We ran DFT-r2SCAN on the (001) face of CsAlAs4 (space group Pnma, no. 62) (remark: may be polar) and found that its surface energy is 0.52 J/m2.

We ran DFT-r2SCAN on the (010) face of disilicon dinitride oxide (space group Imm2, no. 44) and found that its surface energy is 2.33 J/m2.

When the (211) face of Th4AgHg (space group I422, no. 97) is calculated with r²SCAN+rVV10, the surface energy is 1.32 J/m2.

We ran DFT-r2SCAN on the (001) surface of Zr3ZnO (space group Cmcm) and found that its surface energy is 1.93 J/m2.

We ran DFT-r2SCAN on the (10-17) face of yttrium orthoborate (space group R-3c, no. 167) and found that its surface energy is 1.11 J/m2.

We ran DFT-r2SCAN on the (001) face of CdNi2O4 (space group I4_1/amd, no. 141) and found that its surface energy is 1.01 J/m2.

When the (111) face of SrNdAlGeO6 (space group P4/n, no. 85) is calculated with DFT-r2SCAN, the surface energy is 1.38 J/m2.

We ran DFT-r2SCAN on the (11-22) face of HfSe (space group P-6m2, no. 187) and found that its surface energy is 1.55 J/m2.

We ran DFT-r2SCAN on the (21-31) face of Mg2PtCu3 (space group R-3m, no. 166) and found that its surface energy is 1.48 J/m2.

When the (001) face of BaAg2SiS4 (space group I-42m, no. 121) is calculated with r²SCAN+rVV10, the surface energy is 0.52 J/m2.

We ran DFT-r2SCAN on the (121) face of TiNb2B4 (space group Immm, no. 71) and found that its surface energy is 3.14 J/m2.

When the (210) surface of A15 Mo3Ga (space group Pm-3n) is calculated with DFT-r2SCAN, the surface energy is 2.89 J/m2.

When the (02-21) surface of Zr6Pd16Si7 (space group R3m) is calculated with DFT-r2SCAN, the surface energy is 1.64 J/m2.

We ran DFT-r2SCAN on the (001) face of FeAu (space group P4/nmm, no. 129) and found that its surface energy is 1.18 J/m2.

When the (411) surface of Sm3Ni3Sb4 (space group I-43d) (no spin) is calculated with DFT-r2SCAN, the surface energy is 1.13 J/m2.

When the (311) face of Ba2BiGaO6 (space group Fm-3m, no. 225) is calculated with r²SCAN+rVV10, the surface energy is 1.15 J/m2.